When monoclinic RhY2Si2 (space group C2/m) is calculated with r2SCAN, the net magnetization is 0.069 T and the degree of spin polarisation at the Fermi energy is 29 %.
When orthorhombic Pt6TiMg5 (space group Immm) is calculated with r2SCAN, the real part of the relative permittivity at 633 nm is -7.6 and the imaginary part of the dielectric constant at a wavelength of 633 nm is 22.
When orthorhombic Ni2SeO3F2 (space group Pnma) is calculated with HSE06, the largest unsigned sphere-projected magnetic moment among nickel sites is 1.74 μB.
When cubic IrRuY2 (space group Fm-3m) is calculated with r2SCAN, the incompressibility is 132 GPa.
We ran r2SCAN+rVV10 on monoclinic C10H8O8Zn (space group C2/c) and found that its incompressibility is 23 GPa.
When orthorhombic AlNi8As2 (space group Immm) is calculated with r2SCAN, the absorption cross section per particle volume (C_abs/V) for a small sphere immersed in water, 400 to 700 nm is 21 μm²/μm³ and the absorption cross section per particle volume (C_abs/V) for a small sphere immersed in water, 700 to 1350 nm is 4.3 μm²/μm³.
When monoclinic In2Ag3Hf2 (space group C2/m) is calculated with r2SCAN, the N_5d(E_F) of Hf in states/(eV·Hf atom) is 1.12, the N_4d(E_F) of Ag in states/(eV·Ag atom) is 0.062, the N_5s(E_F) of In in states/(eV·In atom) is 0.056 and the N_5p(E_F) of In in states/(eV·In atom) is 0.37.
We ran r2SCAN on tetragonal SnZn4Au3Sr2 (space group P-4m2) and found that its number of electrons in occupied 5p states per Sn atom is 3.7 and its mean energy of the filled tin 5p states measured from the Fermi level is -2.94 eV.